At the r²SCAN level, La3Pt4Ga2 (C2/m) shows a D(EF) of 0.58 per eV per atom. At the r²SCAN level, Hf4GeC2As (P-6m2, No. 187) shows a shear modulus of 109 GPa, a tensile modulus of 269 GPa, a lateral contraction ratio ν of 0.24, a volumetric mass density of 11.6 g/cm^3, a bulk modulus of 171 GPa and a universal anisotropy index A^U of 0.12. According to r²SCAN+rVV10, C8H6Cl2Cu2N4 (P21/c) has a C46 of -4.3 GPa. At the r²SCAN shifted to the HSE06 gap level, Al2MgTeO6 (C2/c, No. 15) shows a direct optical absorption onset E_onset at 1 μm⁻¹ of 4.58 eV, a computed absorption threshold measured from the band-gap energy of 0.06 eV, a direct optical absorption onset E_onset at 10 μm⁻¹ of 4.84 eV, an α at 589 nm (direct transitions only) of 0.00 per μm and a photovoltaic efficiency limit of a 0.5 μm film from direct optical transitions of 0.0 %. At the r²SCAN level, Cu2Ca4SrN4 (P4/ncc, No. 130) shows a formation energy relative to the convex hull of 0.0 meV/atom, a cohesion energy of 4.16 eV/atom and a volumetric mass density of 3.53 g/cm^3. At the r²SCAN level, CuPd2Ca8 (Cm, No. 8) shows a palladium electric field gradient (Vzz) of -7.33 ×10²¹ V/m², an EFG asymmetry (Pd) of 0.43, a size of the Pd NMR quadrupolar coupling CQ of 117 MHz, a highest-frequency Pd NQR line of 33.9 MHz, a copper electric field gradient (Vzz) of 1.29 ×10²¹ V/m² and an EFG asymmetry (Cu) of 0.95. At the r²SCAN level, Pt6Mn5Sc (Cmmm, No. 65) shows a scandium electric field gradient (Vzz) of -1.55 ×10²¹ V/m², an EFG asymmetry (Sc) of 0.82, a size of the Sc NMR quadrupolar coupling CQ of 8.25 MHz and a highest-frequency Sc NQR line of 1.64 MHz. According to r²SCAN, Hf2NbRh (P4/mmm) has a C11 of 196 GPa, a C12 of 174 GPa, a C13 of 113 GPa, a C33 of 217 GPa, a C44 of 78.7 GPa and a C66 of 62.5 GPa. At the r²SCAN+rVV10 level, SnBiAs2 (R-3m) shows an imaginary part of the dielectric constant due to interband transitions at 3 eV of 6.6 and an imaginary part of the dielectric constant due to interband transitions at 5 eV of 1.4. At the r²SCAN level, Rh4HfScSi2 (Amm2, No. 38) shows a formation energy per atom of -1.03 eV/atom. At the r²SCAN+U level, Cu3Mn3O8 (R-3m) shows a formation energy per atom of -1.45 eV/atom. According to r²SCAN, Pd14CrTi (P4/mmm, No. 123) has a D(EF) of 1.12 per eV per atom.